| formula | space group | case | functional | remark | E_surf [J m-2] | experiment |
|---|---|---|---|---|---|---|
| CsRbMgCd2Te4 | Pbam | (123) surface | r2SCAN+rVV10 | - | 0.32 | - |
| In2PbSnBi2 | No. 187 | (11-20) surface | r2SCAN | - | 0.32 | - |
| Rb2Pt | Fm-3m | (331) surface | r2SCAN | - | 0.22 | - |
| NaLaCd2Te2S2 | R-3m | (10-11) surface | r2SCAN+rVV10 | perhaps lowered by a distortion | 0.50 | - |
| Ta7Mo2Ga3 | No. 131 | (0 0 1) surface | r2SCAN | - | 2.55 | - |
| LiPd3H4 | No. 66 | (0 1 1) surface | r2SCAN | - | 0.90 | - |
| half-Heusler TaPtGa | - | (2 1 0) surface | r2SCAN | - | 2.42 | - |
| B2 W0.5Mo0.5 | No. 221 | (1 1 0) surface | r2SCAN | - | 3.28 | - |
| Sc2GaS4 | No. 166 | (01-18) surface | r2SCAN | may be polar | 0.43 | - |
| dinickel boride | No. 140 | (1 0 1) surface, spin-unpolarized | r2SCAN | - | 2.51 | - |
| TiSn4S6 | No. 9 | (1 0 -1) surface | r2SCAN+rVV10 | - | 0.24 | - |
| Li2In3Ge3 | Imm2 | (031) surface | PBEsol | - | 0.69 | - |
| La13Bi11O24Se12 | No. 38 | (3 0 2) surface | r2SCAN | may be polar | 0.86 | - |
| TaCrGe | P-62m | (10-10) surface | r2SCAN | - | 2.21 | - |
| LiInPb2 | No. 123 | (1 1 1) surface | r2SCAN | - | 0.35 | - |
| InTeSe | No. 14 | (1 0 0) surface | r2SCAN+rVV10 | - | 0.17 | - |
| U2Cr2C3 | C2/m | (201) surface, no spin | PBEsol | - | 2.76 | - |
| TaMoNiB2 | Imm2 | (013) surface, no spin | r2SCAN | - | 3.48 | - |
| PbTe2 | No. 205 | (1 0 0) surface | r2SCAN+rVV10 | - | 0.27 | - |
| CsSnBi | No. 44 | (0 1 1) surface | r2SCAN | may be polar | 0.17 | - |
| InSi4P | No. 5 | (1 1 1) surface | r2SCAN | may be polar | 0.84 | - |
| Mg2Si5As8 | No. 81 | (1 1 1) surface | r2SCAN | - | 0.53 | - |
| carborundum | No. 61 | (2 1 0) surface | r2SCAN | - | 2.79 | SiC (phase not stated): mean surface energy 2.8 J/m² (ceramic) |
| chalcopyrite zinc silicon diarsenide | - | (1 0 2) surface | r2SCAN+rVV10 | - | 0.95 | - |
| Cd3InAsS3 | No. 156 | (11-21) surface | r2SCAN+rVV10 | - | 0.67 | - |
| AlSb(BO3)2 | No. 5 | (1 1 -1) surface | r2SCAN+rVV10 | - | 0.92 | - |
| ordered Ta0.5Nb0.5B2 | No. 191 | (10-13) surface | r2SCAN | - | 2.15 | - |
| Zn(OH)2·H2O | No. 9 | (1 1 0) surface | r2SCAN | may be polar | 0.58 | - |
| Tm3S4 | No. 139 | (1 0 0) surface | r2SCAN+rVV10 | - | 0.76 | - |
| Ba2AgP | No. 225 | (1 1 1) surface | r2SCAN+rVV10 | - | 0.63 | - |
| TiTa2 | No. 164 | (01-11) surface | r2SCAN+rVV10 | - | 2.60 | - |
| LaBi2Te4I | No. 160 | (01-18) surface | r2SCAN+rVV10 | - | 0.47 | - |